DFT results

Calculations on SiH3(NiPr2) adsorbed on bare C54-TiSi2(001) (coverage 0.64 per nm², intact) with optB88-vdW (remark: the thin slab distorts; the surface is metastable, as it has a lower form; a bond of the surface opens) yield a shortest interfacial Si-Ti bond, adsorbate Si to substrate Ti of 2.63 Å.